Calculated properties

formula; symmetry; theory; shear modulus [GPa]; tensile modulus [GPa]
ScTi3S6; P-1, triclinic; DFT-r2SCAN; 47; 115